Computed values

GGA-PBEsol predicts that the V_Ge (q = 0) defect (4-fold site) in LaPtGe2 (space group P21/m, monoclinic) (32-atom cell) has a near-Fermi-level density of states (DOS, window half-width ≈ 0.4 eV) of 0.440 states/eV per atom.

r²SCAN predicts that Pt2Ni4Al5Ga (space group I4mm, tetragonal) (far pair) has a near-Fermi-level density of states (DOS, window half-width ≈ 0.4 eV) of 0.391 states/eV per atom and an E_int of the pair (< 0 for attraction) of 0.173 eV.

r²SCAN predicts that a neutral Ti vacancy in Ti2TaSn (space group P42/mmc) (32-atom cell) has a near-Fermi-level density of states (DOS, window half-width ≈ 0.4 eV) of 1.224 states/eV per atom.

HSE predicts that the Sn_Zr (q = 0) defect (site 2 of 2) in Zr2Sn (space group Pnma, orthorhombic) (24-atom cell) has a near-Fermi-level density of states (DOS, window half-width ≈ 0.4 eV) of 0.566 states/eV per atom.

HSE gives the Mo_Ge defect in Cr3Si-type V3Ge (1 in 8) a near-Fermi-level density of states (DOS, window half-width ≈ 0.4 eV) of 0.748 states/eV per atom.

N12 gives the O_i (q = 0) defect in Ag6GaAl (space group P4/mmm, tetragonal) (32-atom cell) a near-Fermi-level density of states (DOS, window half-width ≈ 0.4 eV) of 0.280 states/eV per atom.

r²SCAN gives Al2GaPN2 (space group C2) a near-Fermi-level density of states (DOS, window half-width ≈ 0.4 eV) of 0.102 states/eV per atom and an energy relative to the composition-weighted average of Al2GaP3 and Al2GaN3 in their Immm forms of 315.9 meV/atom.

GGA-PBEsol predicts that Mg2Hf2Zr (space group I4/mmm, tetragonal) has a near-Fermi-level density of states (DOS, window half-width ≈ 0.4 eV) of 0.759 states/eV per atom.

OFR2 gives a neutral Cd-on-Ge antisite (next to 6 Cd and 3 Yb) in YbCdGe (space group P31m) (27-atom cell) a near-Fermi-level density of states (DOS, window half-width ≈ 0.4 eV) of 0.231 states/eV per atom.

r²SCAN predicts that the V_As (q = 0) defect (next to 2 La and 4 Y) in LaY3As4 (space group Cmmm, orthorhombic) (48-atom cell) has a near-Fermi-level density of states (DOS, window half-width ≈ 0.4 eV) of 0.167 states/eV per atom.

WC predicts that the Zn_Pt defect in α-diplatinum silicide (12.5% Zn) has a near-Fermi-level density of states (DOS, window half-width ≈ 0.4 eV) of 0.343 states/eV per atom.

BLYP gives the Ir_Sn (q = 0) defect in Sr5IrSnN2 (space group P4/mmm, tetragonal) (36-atom cell) (remark: not the ground state) a near-Fermi-level density of states (DOS, window half-width ≈ 0.4 eV) of 0.630 states/eV per atom, a spin polarization around the Fermi energy of -4.88 %, a cell spin magnetic moment of 6.851 Bohr magnetons and a maximum local spin moment of 0.768 Bohr magnetons.

HSE predicts that Nb2V3Al (space group R-3m) has a near-Fermi-level density of states (DOS, window half-width ≈ 0.4 eV) of 0.822 states/eV per atom.

r²SCAN predicts that the Pt_Nb (q = 0) defect (site 2 of 6) in Nb14PtSn (space group Cmmm, orthorhombic) (32-atom cell) has a near-Fermi-level density of states (DOS, window half-width ≈ 0.4 eV) of 0.870 states/eV per atom.

MS1 predicts that a neutral C interstitial in Ti3Pt2PdZnIn2 (space group Amm2) (27-atom cell) has a near-Fermi-level density of states (DOS, window half-width ≈ 0.4 eV) of 0.561 states/eV per atom.

optB88-vdW predicts that Bi2Te3-type In2Te3 (space group R-3m) has a near-Fermi-level density of states (DOS, window half-width ≈ 0.4 eV) of 0.402 states/eV per atom.